VN (P-6m2, hexagonal), W solute, Δμ_i ≤ 0 and vacancy E_f ≥ 0 as the only bounds on the rich limits, no limits from other compounds by RPBE on r2SCAN geometries (remark: the same calculation in r2SCAN missed its lab check) -> activation energy for V-vacancy-mediated diffusion at equilibrium under V-rich conditions, referenced to the most stable site 6.93 eV, activation energy for V-vacancy-mediated diffusion at equilibrium under N-rich conditions, referenced to the most stable site 4.98 eV
V2N (P-31m, trigonal), W solute, Δμ_i ≤ 0 and vacancy E_f ≥ 0 as the only bounds on the rich limits, no limits from other compounds by r2SCAN (remark: this method missed its lab check; this route is in doubt) -> activation energy for V-vacancy-mediated diffusion at equilibrium under V-rich conditions, referenced to the most stable site 5.92 eV, activation energy for V-vacancy-mediated diffusion at equilibrium under N-rich conditions, referenced to the most stable site 4.28 eV